crystal  space group  functional  DOS near EF (about ±0.4 eV) [states/eV per atom]
tetragonal RuRh₄Al₅  P4/mmm  r2SCAN+D3(BJ)-ATM  0.244